Relaxed structures from a DFT study of these cases:
- (1,3-cyclohexadiene)(p-cymene)ruthenium adsorbed on bare Mo(110)
- the reaction Ru(cymene)(chd) → C16H21Ru* + H* (by C-H scission; Ru(cymene)(chd) = (1,3-cyclohexadiene)(p-cymene)ruthenium) on bare Mo(110)
- the reaction Ru(cymene)(chd) → Ru(cymene)* + chd* (Ru(cymene)(chd) = (1,3-cyclohexadiene)(p-cymene)ruthenium) on bare Mo(110)
- the reaction Ru(cymene)(chd) → Ru(chd)* + cymene* (Ru(cymene)(chd) = (1,3-cyclohexadiene)(p-cymene)ruthenium) on bare Mo(110)

They can include metastable forms and reference structures, such as a clean host or a free molecule. Learned potentials proposed many of the starting structures, and made any amorphous part.

A slab (C16H22Mo64Ru), relaxed in r2SCAN+rVV10 with the first 32 atoms held:
103
Lattice="10.8912 0 0 -3.6304 10.2683 0 0 0 30" pbc="T T F"
Mo 0.908 1.284 6
Mo 3.63 1.284 6
Mo 6.353 1.284 6
Mo 9.076 1.284 6
Mo 0 3.851 6
Mo 2.723 3.851 6
Mo 5.446 3.851 6
Mo 8.168 3.851 6
Mo -0.908 6.418 6
Mo 1.815 6.418 6
Mo 4.538 6.418 6
Mo 7.261 6.418 6
Mo -1.815 8.985 6
Mo 0.908 8.985 6
Mo 3.63 8.985 6
Mo 6.353 8.985 6
Mo 0 0 8.223
Mo 2.723 0 8.223
Mo 5.446 0 8.223
Mo 8.168 0 8.223
Mo -0.908 2.567 8.223
Mo 1.815 2.567 8.223
Mo 4.538 2.567 8.223
Mo 7.261 2.567 8.223
Mo -1.815 5.134 8.223
Mo 0.908 5.134 8.223
Mo 3.63 5.134 8.223
Mo 6.353 5.134 8.223
Mo -2.723 7.701 8.223
Mo 0 7.701 8.223
Mo 2.723 7.701 8.223
Mo 5.446 7.701 8.223
Mo 0.891 1.274 10.43
Mo 3.616 1.274 10.434
Mo 0.011 3.85 10.445
Mo 7.267 6.439 10.421
Mo 6.34 8.968 10.433
Mo 6.341 1.286 10.456
Mo 9.088 1.274 10.467
Mo 5.445 3.849 10.465
Mo 8.166 3.847 10.452
Mo 2.726 3.856 10.45
Mo -0.902 6.417 10.454
Mo 1.812 6.421 10.46
Mo 4.54 6.415 10.466
Mo -1.827 8.992 10.467
Mo 0.912 8.98 10.454
Mo 3.629 8.991 10.462
Mo 9.049 5.179 12.547
Mo 8.152 0.03 12.583
Mo 1.791 2.532 12.616
Mo 7.226 2.566 12.625
Mo 9.939 2.624 12.647
Mo 0.92 5.124 12.622
Mo 3.638 5.132 12.62
Mo 6.375 5.178 12.636
Mo -2.725 7.711 12.572
Mo -0.003 7.692 12.603
Mo 2.72 7.685 12.598
Mo 5.45 7.715 12.575
Mo -0.866 10.234 12.598
Mo 1.811 10.259 12.589
Mo 4.529 2.555 12.658
Mo 7.247 10.264 12.717
H 9.289 2.801 14.484
Ru 5.455 3.878 14.527
C 1.532 0.873 14.579
C 0.665 3.192 14.595
H 2.397 0.214 14.811
C 1.787 2.289 14.762
C 0.192 0.358 14.889
H 0.891 4.238 14.874
H 2.736 2.642 15.133
C -0.665 2.72 15.16
H 5.524 7.295 15.201
H 7.466 9.609 15.282
H 3.07 6.844 15.431
C 10.267 1.309 15.741
H 6.873 0.866 15.81
H 9.244 0.935 15.856
H -0.972 3.451 15.916
H 7.503 5.654 15.977
H 3.537 8.426 16.045
H 7.952 3.225 16.146
C 6.94 3.587 16.242
C 6.682 4.972 16.164
C 5.114 6.969 16.177
C 3.643 7.353 16.215
C 5.361 5.478 16.265
H 5.286 0.596 16.524
C 5.902 2.651 16.48
C 4.32 4.534 16.461
H 3.295 4.872 16.528
C 6.198 1.19 16.607
C 4.595 3.156 16.607
H -0.181 1.372 16.748
H 3.781 2.467 16.797
H 5.74 8.796 17.147
H 3.193 7.114 17.184
H 6.962 7.524 17.211
C 5.89 7.72 17.263
H 6.671 0.968 17.569
H 5.539 7.432 18.257

A slab (C16H22Mo64Ru), relaxed in r2SCAN+rVV10 with the first 32 atoms held:
103
Lattice="10.8912 0 0 -3.6304 10.2683 0 0 0 30" pbc="T T F"
Mo 0.908 1.284 6
Mo 3.63 1.284 6
Mo 6.353 1.284 6
Mo 9.076 1.284 6
Mo 0 3.851 6
Mo 2.723 3.851 6
Mo 5.446 3.851 6
Mo 8.168 3.851 6
Mo -0.908 6.418 6
Mo 1.815 6.418 6
Mo 4.538 6.418 6
Mo 7.261 6.418 6
Mo -1.815 8.985 6
Mo 0.908 8.985 6
Mo 3.63 8.985 6
Mo 6.353 8.985 6
Mo 0 0 8.223
Mo 2.723 0 8.223
Mo 5.446 0 8.223
Mo 8.168 0 8.223
Mo -0.908 2.567 8.223
Mo 1.815 2.567 8.223
Mo 4.538 2.567 8.223
Mo 7.261 2.567 8.223
Mo -1.815 5.134 8.223
Mo 0.908 5.134 8.223
Mo 3.63 5.134 8.223
Mo 6.353 5.134 8.223
Mo -2.723 7.701 8.223
Mo 0 7.701 8.223
Mo 2.723 7.701 8.223
Mo 5.446 7.701 8.223
Mo 0.894 1.278 10.429
Mo 3.615 1.276 10.437
Mo 0.011 3.848 10.444
Mo 7.265 6.439 10.421
Mo 6.339 8.969 10.431
Mo 6.34 1.286 10.456
Mo 9.089 1.276 10.465
Mo 8.167 3.845 10.451
Mo 2.728 3.855 10.454
Mo 5.443 3.85 10.468
Mo -0.903 6.417 10.452
Mo 1.812 6.417 10.462
Mo 4.539 6.415 10.466
Mo -1.827 8.991 10.466
Mo 0.913 8.981 10.452
Mo 3.629 8.993 10.457
Mo 9.056 5.173 12.546
Mo 8.149 0.028 12.578
Mo 1.784 2.535 12.628
Mo 7.228 2.558 12.624
Mo 0.923 5.131 12.613
Mo 3.637 5.134 12.632
Mo 6.375 5.18 12.631
Mo -0.002 7.696 12.604
Mo 2.717 7.685 12.591
Mo 5.437 7.713 12.574
Mo 8.166 7.703 12.565
Mo -0.866 10.225 12.593
Mo 1.811 10.26 12.591
Mo 4.528 2.562 12.664
Mo 9.943 2.618 12.655
Mo 7.247 10.258 12.702
H 9.289 2.707 14.496
Ru 5.521 3.875 14.528
C 1.53 0.805 14.561
C 0.66 3.12 14.653
H 2.399 0.142 14.775
C 1.784 2.218 14.775
C 0.201 0.273 14.883
H 0.879 4.156 14.95
C -0.676 2.627 15.186
H 2.737 2.555 15.156
H 7.495 9.522 15.27
H 6.979 7.033 15.426
H 4.494 7.451 15.374
C 10.262 1.205 15.741
H 9.242 0.818 15.839
H 5.992 0.498 15.877
H 8.093 4.806 15.871
H 7.685 2.345 15.994
H -1.012 3.331 15.955
C 7.1 4.433 16.098
H 5.416 8.767 16.103
C 6.87 3.038 16.156
C 5.124 7.723 16.229
C 6.052 5.362 16.309
C 6.361 6.842 16.317
H 4.328 0.782 16.4
C 5.587 2.52 16.459
C 4.759 4.841 16.531
C 5.37 1.046 16.59
C 4.539 3.448 16.633
H 3.919 5.512 16.646
H -0.2 1.255 16.755
H 3.543 3.088 16.856
H 4.516 7.655 17.136
H 7.457 8.257 17.536
H 5.629 0.707 17.598
H 8.121 6.621 17.593
C 7.195 7.197 17.553
H 6.63 7 18.469

A slab (C16H22Mo64Ru), relaxed in r2SCAN+rVV10 with the first 32 atoms held:
103
Lattice="10.8912 0 0 -3.6304 10.2683 0 0 0 30" pbc="T T F"
Mo 0.908 1.284 6
Mo 3.63 1.284 6
Mo 6.353 1.284 6
Mo 9.076 1.284 6
Mo 0 3.851 6
Mo 2.723 3.851 6
Mo 5.446 3.851 6
Mo 8.168 3.851 6
Mo -0.908 6.418 6
Mo 1.815 6.418 6
Mo 4.538 6.418 6
Mo 7.261 6.418 6
Mo -1.815 8.985 6
Mo 0.908 8.985 6
Mo 3.63 8.985 6
Mo 6.353 8.985 6
Mo 0 0 8.223
Mo 2.723 0 8.223
Mo 5.446 0 8.223
Mo 8.168 0 8.223
Mo -0.908 2.567 8.223
Mo 1.815 2.567 8.223
Mo 4.538 2.567 8.223
Mo 7.261 2.567 8.223
Mo -1.815 5.134 8.223
Mo 0.908 5.134 8.223
Mo 3.63 5.134 8.223
Mo 6.353 5.134 8.223
Mo -2.723 7.701 8.223
Mo 0 7.701 8.223
Mo 2.723 7.701 8.223
Mo 5.446 7.701 8.223
Mo 0.908 1.284 10.445
Mo 8.171 3.852 10.422
Mo 1.803 6.424 10.446
Mo 4.54 6.425 10.426
Mo 0.899 8.977 10.415
Mo 3.642 1.27 10.463
Mo 6.357 1.28 10.499
Mo 9.067 1.3 10.468
Mo 0.006 3.847 10.464
Mo 2.739 3.835 10.456
Mo 5.473 3.848 10.455
Mo -0.915 6.416 10.457
Mo 7.257 6.414 10.455
Mo -1.814 8.986 10.459
Mo 3.608 8.985 10.467
Mo 6.342 8.994 10.467
Mo 3.601 5.133 12.537
Mo 1.863 2.571 12.615
Mo 9.966 2.611 12.562
Mo 0.903 5.134 12.564
Mo 6.403 5.128 12.581
Mo 9.066 5.142 12.584
Mo -2.723 7.704 12.595
Mo -0.022 7.683 12.589
Mo 2.659 7.715 12.555
Mo 5.478 7.709 12.588
Mo -0.898 10.223 12.553
Mo 7.255 10.234 12.612
Mo 7.261 2.573 12.714
Mo 1.773 10.242 12.674
Mo 4.522 2.591 12.758
Mo 4.579 10.224 12.763
C 4.095 4.073 14.529
Ru 6.383 1.299 14.594
C 3.46 2.749 14.643
H 3.274 4.846 14.557
C 5.004 8.976 14.635
C 5.816 10.209 14.635
H -0.454 2.476 14.665
H 2.933 7.084 14.712
H 5.626 8.027 14.65
H 6.929 10.016 14.689
H 2.351 2.736 14.794
H 6.228 4.417 14.877
C 4.225 1.714 15.34
H 3.749 0.738 15.424
C 8.993 1.07 15.439
C 5.262 4.458 15.429
C 3.839 8.915 15.5
C 9.932 2.231 15.637
H 8.395 3.763 15.605
C 3.095 7.637 15.661
H 5.149 5.496 15.751
H 0.78 0.979 16.104
H -0.89 4.337 16.065
H 2.123 7.786 16.129
C 9.297 3.508 16.166
C 7.872 0.946 16.264
C 5.227 2.081 16.279
H 3.676 6.931 16.267
C 3.485 9.997 16.277
C 0.21 1.803 16.538
C 5.388 3.536 16.636
H 0.892 2.645 16.683
H 7.7 1.684 17.036
H 2.675 9.878 16.985
H 5.36 1.405 17.118
H 6.34 3.71 17.146
H 9.042 3.414 17.226
H 4.597 3.804 17.355
H -0.166 1.493 17.516
